Computed values

crystal & symmetry & system & functional & remark & result \\
\hline
2H-WS2 & P63/mmc & Cl on S's site, net spin 0 μB at charge +1 and 1 μB at charge 0 & HSE06 + one-dimensional multiphonon theory & such values missed their lab check badly, and real capture can be far faster & direct nonradiative multiphonon hole capture cross section at T = 300 K, initial charge state 0 2.7e-20 cm²; direct nonradiative multiphonon hole capture cross section at T = 150 K, initial charge state 0 8.3e-23 cm²; direct nonradiative multiphonon hole capture cross section at T = 450 K, initial charge state 0 5.6e-19 cm²; hole capture coefficient C$_{p}$ at 300 K by direct multiphonon capture, initial charge state 0 4.1e-13 cm³/s; apparent activation energy E$_{σ}$ for hole capture at charge 0, from the cross-section near 300 K 0.21 eV \\
short-circuited metal-insulator-metal stack (metal: Pt(111), insulator: wurtzite AlN(0001)) & - & 8 cation planes thick, fcc Pt strained to fit the film, single domain, with 1/3 F added for each outermost cation at its top interface, polarized away from the top interface, at the interface that the polarization points away from & r2SCAN+rVV10 & not checked against measurements; an interface reacted & maximum height of the film's N atoms above its outermost cation plane 2.14 Å \\
Si–O scission by H$_{2}$F$_{3}$⁻(aq) in Si(OH)$_{3}$-OPO(OH)$_{2}$ (PSG cluster model) & - & 3 additional explicit H₂O, etchant at 1 mol L⁻¹, associative reaction path & LC-ωPBE-D3(BJ)/SMD//B3LYP-D4 & this method missed its lab check; the change with temperature is unreliable & log₁₀(k$_{TST}$/s⁻¹) per bond (80 °C, [etchant] = 1 M) 6.6 \\
cubic BAs & F$\bar{4}$3m & germanium on the arsenic sublattice at the B-core 30° Shockley partial dislocation, Burgers vector 1/6⟨112⟩, line along ⟨110⟩, glide plane (111), core structure: glide set, with its core atoms paired along the line, one defect per 13.5 Å of line & r²SCAN & - & nearest-neighbour distance of Ge in the bulk, charge state -1 2.07 Å; q_Löwdin(Ge), bulk, defect charge -1 0.41 e \\
amorphous In-Ga oxide (In:Ga = 2:1) & - & O atom (bonded to 4 In at 2.16 to 2.31 Å), defect-free, quenched sample 3 & LAK on r2SCAN geometries & such values missed their lab check; a learned potential made the glass & NQCC C_Q for ¹⁷O -2.42 MHz \\
α-quartz SiO$_{2}$ & P3$_{2}$21 & P$_{\mathrm{Si}}$-V$_{\mathrm{Si}}$ pair, total spin moment of 1 μB in the 0 charge state and 0 μB in the -1 charge state, with a metastable structure in the -1 charge state & r²SCAN & one vibration describes it poorly; such values missed their lab check & Huang–Rhys factor for lattice relaxation after the charge-state change -1 → 0, evaluated in charge state 0 35; 1D effective phonon energy ħΩ, charge 0, 0/-1 CCD 26 meV; Huang–Rhys factor for lattice relaxation after the charge-state change 0 → -1, evaluated in charge state -1 73; 1D effective phonon energy ħΩ, charge -1, 0/-1 CCD 45 meV; 0 K emission peak width (FWHM) for capture of a VBM hole by the -1 charge state 0.50 eV \\
β-Si$_{3}$N$_{4}$(0001) with NH$_{2}$ at 6.0 × 10¹⁴ cm⁻² and NH at 6.0 × 10¹⁴ cm⁻² & - & reaction N-SiI3* + NH3 → N-SiI2(NH2)* + HI (co-reactant's ligand exchange; following N-H* + SiI4 → N-SiI3* + HI; the grafted Si is bonded to one NH of the surface), cell area 1.50 nm² & transition-state theory on r2SCAN+rVV10 & this method missed its lab check on barriers & log10 of the reaction rate per free site (s⁻¹) from the gas phase at 1 Torr and 100 °C -0.9; log10 of the reaction rate per free site (s⁻¹) from the gas phase at 1 Torr and 200 °C -0.4; log10 of the reaction rate per free site (s⁻¹) from the gas phase at 1 Torr and 300 °C -0.1; log10 of the reaction rate per free site (s⁻¹) from the gas phase at 1 Torr and 400 °C 0.1; log10 of the rate constant (s⁻¹) for reaction from the adsorbed state at 100 °C 5.3; log10 of the rate constant (s⁻¹) for reaction from the adsorbed state at 200 °C 6.9 \\
AlN & - & Si$_{\mathrm{Al}}$-Ti$_{\mathrm{Al}}$ pair, charge +1, spin 1/2, about C1 symmetry, nucleus: Ti with 4 N at 1.95 to 2.06 Å, part of the defect and with the most spin & r2SCAN on HSE06 geometries & - & Voronoi atomic spin population ρ 0.850 electrons \\
TaH$_{2}$(CH$_{3}$)Cl$_{2}$ + H$_{2}$ → TaH$_{3}$Cl$_{2}$ + CH$_{4}$ (gas-phase protonolysis) & - & - & CCSD(T)//ωB97X-D3(BJ) & the same calculation in ωB97M-V missed its lab check on activation energies; its basis overbinds saddles with such heavy atoms, so the barrier is probably too low & enthalpic barrier at 298 K from infinitely separated reactants along the singlet reaction path 64.5 kJ mol⁻¹ \\
bare, distorted (100) surface of cubic TaN & - & Cl atom (bonded to Mo, and to Ta of the surface; Cl-Mo 2.52 Å, Cl-surface Ta 2.46 Å; one of 2 alike) of intact adsorbed MoCl5, areal coverage of 0.65 per square nanometer & r2SCAN ΔSCF on r2SCAN+rVV10 geometries & not checked against measurements; the thin slab distorts; the surface is metastable, as it has a lower form; may be in another magnetic state; the slab is probably too thin, so it may be 0.4 eV off & BE(Cl 2p3/2) + Φ(adsorbate-free surface) − BE(Cl 2p3/2, Cl bonded to H in HCl gas) -5.12 eV; Cl 2p3/2 BE shift, initial-state part (adsorbate-free surface WF added, reference: Cl bonded to H in gas-phase HCl) -1.25 eV; Cl 2p3/2 BE shift due to final-state effects, referenced to Cl bound to H in HCl vapor (WF of the adsorbate-free surface added to the BE) -3.87 eV \\
intermediate of the gas-phase ligand exchange Rh(hfac)(CO)2 + BH3 → RhH(CO)2 + BH2OC(CF3)(CHC(CF3)(O)) & - & singlet, with both the old and the new bonds; hfac: hexafluoroacetylacetonate & ωB97X-D3(BJ) & - & Rh–O distance (bond broken in the reaction) 2.10 Å; Mayer bond order of the Rh–O bond broken in the reaction 0.21; B–H distance (bond broken in the reaction) 1.31 Å; Mayer bond order of the B–H bond broken in the reaction 0.56; d(Rh–H) for the bond formed by the reaction 1.75 Å; Rh-H Mayer bond order (bond formed by the reaction) 0.40 \\
Cl-doped (20$\bar{2}$1)[1$\bar{2}$10] symmetric tilt grain boundary in hcp Ru & - & substituted for Ru, areal solute concentration 1.39 atoms/nm² & PBEsol + Landauer transport & the same calculation in r2SCAN missed its lab check on pure metals' clean boundaries; may not be converged & solute-induced increase in specific grain boundary resistance 0.072 fΩ m²; specific resistance (resistance × area) 0.544 fΩ m²; average reflection probability R 44.8 %; ballistic Landauer conductance per unit area 0.8243 ×10¹⁵ S/m² \\
rutile GeO$_{2}$ & - & W$_{\mathrm{Ge}}$ defect, M$_{tot}$ = 1 μ_B at q = +1, M$_{tot}$ = 2 μ_B at q = 0 & DD-r2SCAN & - & charge-state transition level (+/0) referenced to the VBM 3.82 eV; donor ionization energy (+/0) 1.18 eV \\
AgLaP2Se6 (monolayer, CuInP2S6-type) & - & relaxed from a polar start, dipole pointing down & DFT-LDA & not checked against measurements & vacuum-aligned VBM (upper-side vacuum) -5.983 eV; conduction-band minimum (CBM) measured from the upper-surface vacuum level -4.415 eV \\
HfO2 & Pca21 & C on O's site next to Ti on Hf's site, charge +1, spin 1/2, on the O site with 3 Hf at a mean 2.10 Å, about C1 symmetry & DD-PBE0 on HSE06 geometries & this charge is never the stable one; the electron may be partly the host's own & total spin-up minus spin-down population of the C atoms 0.62 electrons; total spin-up minus spin-down population of the Hf atoms 0.03 electrons; total spin-up minus spin-down population of the O atoms 0.22 electrons; total spin-up minus spin-down population of the Ti atoms 0.12 electrons \\
clean RuO$_{2}$(110) & - & ordered monolayer of the carboxylic acid C5H10O2 (R-COOH → RCOO* + H*, R = butyl, H* on a surface anion), Γ = 5.1 molecules nm⁻², 2/cell & r2SCAN+rVV10 on rev-vdW-DF2 geometries & this kind of calculation missed its lab check; r2SCAN+rVV10's magnetism here may be an artefact; such changes were mostly too negative; not every molecule is bonded to the surface; protons moved, so the layer isn't quite the equation's product; without spin, though the layer may be magnetic & work function difference (coated minus uncoated) -1.26 eV \\
a-Ga-Zn-O (cation ratio Ga:Zn = 2:1) & - & O atom (bonded to 3 Ga at 1.86 to 1.95 Å) (the lower in coupling of 2 such), quenched, defect-free, sample ID 5 & LAK on r2SCAN geometries & such values missed their lab check; a learned potential made the glass & NQCC C_Q for ¹⁷O 4.42 MHz \\
reactant complex of the gas-phase abstraction MoH2Cp2 + F → MoHCp2 + HF & - & doublet spin state & PBE0-D3(BJ)//ωB97X-D3(BJ) & not checked against measurements & H$_{rel}$ (298 K, separated reactants as zero) -229.6 kJ mol⁻¹ \\
amorphous InGaZnO_x (In/Ga/Zn molar ratio 1/2/1) & - & Ga atom (bonded to 4 O; 3.13 Å from the defect) at an O vacancy holding two H (charge 0; as two H on metals; the missing O was bonded to 2 Ga and 1 Zn; nearest metals Ga at 1.7 Å, Zn at 2.6 Å, Ga at 2.6 Å, Ga at 3.1 Å and Ga at 3.1 Å) & r²SCAN & such values missed their lab check; a learned potential made the glass; includes a lasting rearrangement of the glass & quadrupole interaction constant C_Q of the ⁷¹Ga nucleus 8.0 MHz; EFG asymmetry parameter η 0.07 \\
the reaction MoH2Cp2* + H* → MoH2(Cp)* + CpH* on Mo(111) & - & - & harmonic transition-state theory on optB88-vdW//rev-vdW-DF2 & the same calculation in rev-vdW-DF2 missed its lab check on barriers; the saddle is only one stage's, and another may be higher; the barrier may be far too high, as the path may not begin at the reactant's lowest pose; DFT didn't follow the whole path & log10(k$_{rev}$/s⁻¹) at 300 °C, per site at unit coverages -1.3 \\
perovskite-phase BaTiO$_{3}$ with Nd occupying 4 of the Ba sites and Al occupying 4 of the Ti sites in 8 formula units & - & one SQS realization, stress-free, space group Cc, pseudocubic lattice axes a ≤ b ≤ c, monodomain at 0 K, mechanically clamped & r2SCAN+rVV10 with PBEsol's Born charges and ε∞ & this method missed its lab check & smallest principal value of the zero-frequency dielectric tensor 49.6; second-largest eigenvalue of the total (electronic + ionic) dielectric tensor 57.3; largest eigenvalue of the static dielectric tensor 77.6 \\
orthorhombic TiSi$_{2}$ & Cmcm & Fe$_{\mathrm{Si}}$ defect, most stable of the symmetry-inequivalent sites & r²SCAN & not checked against measurements & solution energy of Fe relative to bulk Fe and bulk Si 0.46 eV \\
hydroxylated anatase TiO$_{2}$(001) slab with 4.7 terminally bound OH per nm² of surface & - & surface O atom (bonded to H and 2 Ti; 0.8 Å below the adsorbate-free surface's top heavy atom) beside intact adsorbed EtCOOH, areal coverage of 0.78 per square nanometer & PBEsol ΔSCF on r2SCAN+rVV10 geometries & the real surface's full reconstruction is left out & O 1s BE (vs. E$_{vac}$ of the adsorbate-free surface, one-point calibration to experiment) 536.80 eV; O 1s chemical shift referenced to the substrate's own O 1s line 1.12 eV \\
Ti diffusion along the Σ5 (001) twist grain boundary in fcc Rh & - & - & r²SCAN & this method missed its lab check & Ti_Rh–V_Rh pair migration barrier along [310] 0.71 eV; Ti_Rh–V_Rh pair migration barrier along [$\bar{1}$30] 0.73 eV \\